{"compound": "SiH2OCH(CH2N(CH3)2)(CH3) adsorbed on the Ni termination of δ-Ni2Si(100) (unit cell with b < a < c)", "method": "rev-vdW-DF2", "O-Si bond length within the adsorbate [Å]": 1.67, "longest Si-H bond length within the adsorbate [Å]": 1.72}
{"compound": "SiIOC(CH3)(CHC(CH3)(O)) adsorbed on Si-terminated MnP-type RhSi(011) (axes b < a < c)", "method": "rev-vdW-DF2", "O-Si bond length within the adsorbate [Å]": 1.65, "Si-I bond length within the adsorbate [Å]": 2.59}
{"compound": "SiOC(CH3)(CHC(CH3)(O)) adsorbed on Co/Si-terminated CoSi(100)", "method": "rev-vdW-DF2", "remark": "some starts fell apart, so it may be short-lived", "O-Si bond length within the adsorbate [Å]": 1.73}
{"compound": "SiOC(CH3)(CHC(CH3)(O)) adsorbed on Ni/Si-terminated NiSi(111)", "method": "rev-vdW-DF2", "remark": "the surface itself rearranges", "O-Si bond length within the adsorbate [Å]": 1.69}
{"compound": "SiI2OC(CH3)(CHC(CH3)(O)) surface species on (011)-oriented, Si-terminated IrSi (axes chosen so that b < a < c)", "method": "rev-vdW-DF2", "O-Si bond length within the adsorbate [Å]": 1.65, "longest Si-I bond length within the adsorbate [Å]": 2.77}
{"compound": "SiHOC(CH3)(CHC(CH3)(O)) adsorbed on the Rh (211) facet", "method": "rev-vdW-DF2", "remark": "a bond is so stretched that an adsorbate may be little more than its pieces; some starts fell apart, so it may be short-lived", "O-Si bond length within the adsorbate [Å]": 1.70}
{"compound": "SiIOC(CH3)(CHC(CH3)(O)) adsorbed on Si-terminated NiSi2(111)", "method": "rev-vdW-DF2", "O-Si bond length within the adsorbate [Å]": 1.65, "Si-I bond length within the adsorbate [Å]": 2.51}
{"compound": "SiHOC(CH3)(CHC(CH3)(O)) adsorbed on Ru/Si-terminated CsCl-type RuSi(110)", "method": "rev-vdW-DF2", "O-Si bond length within the adsorbate [Å]": 1.75, "Si-H bond length within the adsorbate [Å]": 1.50}